DFT results

A (100) slab of LaSeCl (Pnma, No. 62) (15.0 Å film) was studied in r2SCAN, where its surface energy equals 0.72 J/m2.